Calculated properties

Hg2PbSn (Cmmm) | DFT (PBEsol) | avg. distance from Hg to its 12 NNs 3.376 Å
SnGe₂SiO₈ (Pm, #6) | MACE-MPA-0 (machine-learned potential) | formation energy from the elements -1.98 eV atom⁻¹
Sc6GaAlC2 (P4/mmm), neutral Ga interstitial, 30-atom cell, from the pure elements | optB88-vdW (remark: doubtful: it includes the strain energy of another functional's geometry) | defect formation enthalpy ΔHf 1.64 eV
chalcopyrite CuGaSe₂, (110) facet, d_slab = 4.0 Å | DFT (PBEsol) | computed bandgap 1.88 eV; vs expt.: bulk CuGaSe2 (chalcopyrite, I-42d): band gap 1.7 eV (298 K)
CuCrSe₂ (R3m, #160), (112̄0) facet, d_slab = 5.5 Å | DFT (PBEsol) | net magnetic moment μ 0.75 μB per atom
In5GaTe6, sheet | DFT (PBE) (remark: doubtful: it includes the strain energy of another functional's geometry) | E_mix (reference: GaTe and InTe sheets of the same type) 5.384 meV/atom
CoNiSi₂ (Pmm2, #25), (110) facet, d_slab = 4.3 Å | DFT-LDA | computed bandgap 0.00 eV
MoReS₂Te₂ (Imm2, #44), substitutional indium impurity at the rhenium site, 1-in-4 replacement | DFT (r2SCAN) | a-axis lattice constant 7.500 Å | b lattice parameter 7.223 Å | lattice parameter c 10.48 Å | mean distance between the dopant and its 3 nearest neighbours 2.662 Å | relative variation of the volume per atom 6.067 %
CoSi₂ (I4/mmm, #139), with +1% equibiaxial strain applied parallel to (001) | DFT (PBEsol) | a-axis lattice constant 3.804 Å | lattice parameter c 5.238 Å
Sn₂SSe₂Te (Pm, #6), two-dimensional (2D) nanosheet, 1 monolayer | rev-vdW-DF2 | formation energy from the elements -0.22 eV atom⁻¹
Zr₃HfO₈ (P4̄m2, #115), neutral zirconium-on-hafnium antisite, 48-atom supercell | DFT (PBE) | computed largest gap near EF 4.191 eV | computed gap between the highest occupied and lowest unoccupied levels 4.191 eV
Nb3MoCo8 (P-4m2) | DFT (PBE) | density of states within about 0.4 eV of the Fermi energy 1.609 states/eV per atom | spin polarization ratio near the Fermi energy -10.03 % | maximum local spin moment 0.487 Bohr magnetons | ΔH_mix relative to NbCo₂ (Fd3̄m) and MoCo₂ (Fd3̄m) 1.599 meV/atom
Nb₃MoS₄Se₄ (Pm, #6), neutral selenium vacancy defect (site 1 of 4), 24-atom supercell | PBE+D3(BJ) | average outward displacement of the defect's nearest neighbors 0.058 Å | maximum atomic displacement in the host lattice 0.278 Å
Sn₃SiGeC₃ (P3m1, #156) | PET-OMat-S (machine-learned potential) (remark: doubtful: the cell and its end members may not have kept one structure) | ΔH_mix relative to Sn₃SiGe₄ (P3m1) and Sn₃SiC₄ (P3m1) -166.7 meV/atom
In₃GaSe₃S (P3m1, #156), neutral indium-on-gallium antisite, 32-atom cell, μi = μi(pure element) | PET-OMat-S+D3(BJ) (machine-learned potential) | defect formation enthalpy ΔHf 0.04 eV
tetragonal SnF₂, (001) facet, d_slab = 6.1 Å | hybrid DFT (HSE06) | electron affinity χ 2.53 eV